Computed values

We ran PBEsol on tetragonal cerium cobalt iridium germanide (CeCoIrGe2) [No. 119] and found that its density ρ is 10.64 g/cm3, its average nearest-neighbour interatomic distance is 2.545 angstrom, its cell length a is 4.031 angstrom, its cell length c is 10.31 angstrom and its Ce-site bond length averaged over the 16 nearest neighbours is 3.196 angstrom.
When tetragonal Ba-Au-Ga-Sn compound BaAuGaSn2 [No. 107] is calculated with r2SCAN, the density ρ is 8.113 g/cm3, the average nearest-neighbour interatomic distance is 2.870 angstrom, the cell length a is 4.826 angstrom, the cell length c is 11.27 angstrom and the Au-site bond length averaged over the 5 nearest neighbours is 2.772 angstrom.
When rhombohedral cadmium indium bismuth sulfide (CdIn4Bi4S) [No. 160] is calculated with r2SCAN, the density ρ is 6.640 g/cm3, the average nearest-neighbour interatomic distance is 2.806 angstrom, the cell length a is 4.692 angstrom, the cell length c is 56.65 angstrom and the Bi-site bond length averaged over the 4 nearest neighbours is 2.897 angstrom.
We ran r2SCAN on Ga3Al5As4Bi4 [R3m] and found that its density ρ is 5.621 g/cm3, its average nearest-neighbour interatomic distance is 2.556 angstrom, its cell length a is 4.255 angstrom, its cell length c is 83.65 angstrom and its Bi-site bond length averaged over the 4 nearest neighbours is 2.689 angstrom.